[HSE06 on r2SCAN geometries] amorphous InGaZnO4 cooled from the melt at 270 K/ps, Zn atom (bonded to 4 O; to 5 O without the defect; 3.04 Å from the defect) at an O vacancy holding two H (charge 0; as two H on metals; the missing O was bonded to 1 In, 1 Ga and 2 Zn; nearest metals Ga at 1.9 Å, Zn at 2.1 Å, Zn at 3.1 Å, In at 3.3 Å and In at 3.4 Å) (remark: such values missed their lab check; a learned potential made the glass; includes a lasting rearrangement of the glass): nuclear quadrupole coupling constant C_Q of ⁶⁷Zn = 6.3 MHz
[HSE06 on r2SCAN geometries] amorphous In-Ga-Zn oxide (In:Ga:Zn = 1:1:4), Zn atom (bonded to 4 O at 1.92 to 2.08 Å), defect-free, quenched sample 2 (remark: such values missed their lab check; a learned potential made the glass): nuclear quadrupole coupling constant C_Q of ⁶⁷Zn = 29.9 MHz
[LAK on r2SCAN geometries] amorphous InGaZnO_x (In/Ga/Zn molar ratio 5/1/3), Zn atom (bonded to 4 O; 3.38 Å from the defect) at interstitial H (charge +1; as a hydroxyl; nearest metals Ga at 2.4 Å, Zn at 2.5 Å, Zn at 2.6 Å, Zn at 3.1 Å and Ga at 3.2 Å) (remark: such values missed their lab check; a learned potential made the glass; includes a lasting rearrangement of the glass): nuclear quadrupole coupling constant C_Q of ⁶⁷Zn = 27.6 MHz
[DFT-r2SCAN] amorphous InGaZnO_x (In/Ga/Zn molar ratio 2/1/1), Zn atom (neighbours O at 1.92, 1.93 and 1.96 Å; H at 1.64 Å; nearest metal Ga at 2.99 Å; 1.64 Å from the defect) at interstitial H (charge -1; as H on metal; nearest metals Zn at 1.6 Å, In at 1.8 Å, In at 3.2 Å, In at 3.4 Å and Ga at 3.5 Å) (remark: such values missed their lab check; a learned potential made the glass; usually not the lowest form at this charge; includes a lasting rearrangement of the glass): nuclear quadrupole coupling constant C_Q of ⁶⁷Zn = 11.3 MHz, asymmetry parameter η of the electric field gradient tensor = 0.80